Within WC, the neutral point defect O_i in KAgCO3 (space group #54) (calculated in a cell of 24 atoms) is found to have a net spin moment of the cell of 2 μB and a largest spin moment on one atom of 0.722 μB.